## HfNb5N6 [C2/m]
MACE-MPA-0 (machine-learned potential) results
minimum optical phonon frequency ω_min at the Γ point (imaginary modes negative): 47.98 cm⁻¹

## CoCuAl [Fmmm]
EAM (force field) results
remark: doubtful: it relaxed to a cell whose proportions differ from the given one's by over 8%
minimum optical phonon frequency ω_min at the Γ point (imaginary modes negative): -29.60 cm⁻¹

## vacancy-ordered double perovskite Cs2SnCl6 [Fm-3m], -1% biaxial strain in the (110) plane
DFT (PBE) results
minimum optical phonon frequency ω_min at the Γ point (imaginary modes negative): 34.52 cm⁻¹

## GaAlSe3 [Cm]
MACE-MPA-0 (machine-learned potential) results
minimum optical phonon frequency ω_min at the Γ point (imaginary modes negative): 54.61 cm⁻¹